First-principles data

Formula	Symmetry	System	Method	Result
Ti8Ir5Ag3Sn6As2	I-43m	-	HSEsol	formation energy -0.61 eV/atom
orthorhombic CdGeSe$_{3}$	C222$_{1}$, #20	-	r²SCAN+rVV10	bulk modulus 29 GPa
monoclinic AgMgF$_{5}$	C2/c, #15	-	r²SCANh	net magnetic moment 0.00 μB/atom
rhombohedral CaNiCo$_{2}$O$_{6}$(2$\bar{1}$$\bar{1}$3) surface	R$\bar{3}$, #148	ISPIN = 1	r²SCAN+rVV10	surface energy 1.73 J/m2